Calculated properties

- Ga₂SbAs in R3m, rhombohedral, SL with (m, n) = (4, 4): DFT (r2SCAN) V/N 25.8 Å^3/atom
- Ti-In-Sn compound TiInSn in Cmcm, orthorhombic: hybrid DFT (HSE06) computed bandgap 0.00 eV
- VY₂AsO₈ in I4̄m2, tetragonal: DFT (PBEsol) V/N 13.1 Å^3/atom
- Ag8CuNi in Cmmm: PET-OMAD-S (machine-learned potential) lowest q = 0 optical phonon frequency ν_opt (minus sign if imaginary) 74.93 cm-1
- mercury zinc sulfide (HgZn₇S₈) in P3m1, trigonal: DFT (PBEsol) (remark: without LO-TO splitting) highest-frequency Γ mode without LO–TO splitting 340 cm-1
- Ca-Mg-Zn compound Ca₂Mg₃Zn in R3̄m, rhombohedral: OFR2 density of states within about 0.2 eV of the Fermi energy 0.646 states/eV per atom
- Cd₂OS in P3m1, trigonal, P = 2 GPa: PBEsol+D3(BJ) lowest q = 0 optical phonon frequency ν_opt (minus sign if imaginary) 24.01 cm-1
- ZnPbCdMgSe₄ in I4̄, tetragonal: DFT (r2SCAN) computed bandgap 1.61 eV
- calcium silver silicide (Ca₃Ag₂Si) in P4/mmm, tetragonal: DFT (PBEsol) V/N 23.3 Å^3/atom
- Zn₃SSeTe in Cm, monoclinic: DFT-LDA (remark: doubtful: it includes the strain energy of another functional's geometry) ΔEf -0.60 eV/atom
- Al₄P₃Sb in P3m1, trigonal: GFN1-xTB (tight binding) V/N 22.2 Å^3/atom
- GeSi7 in I-42m: M11 computed bandgap 5.00 eV
- copper indium gallium selenide (Cu₂InGaSe₄) in I4̄2m, tetragonal: r2SCAN+D3(BJ)-ATM ΔEf -0.55 eV/atom
- AuMgCu2 in P4/mmm, on the lattice of AuAgCu2: DFT (r2SCAN) nearest-neighbor distance averaged over all atoms 2.692 angstrom, mean distance between the magnesium site and the 12 closest atoms 2.740 angstrom
- platinum palladium telluride (PtPdTe₄) in P3̄m1, trigonal: DFT (r2SCAN) ΔEf -0.38 eV/atom
- calcium magnesium telluride (CaMgTe₂) in P4/mmm, tetragonal: TM alloy formation enthalpy from the Fm3̄m parent compounds CaTe and MgTe 57.88 meV atom⁻¹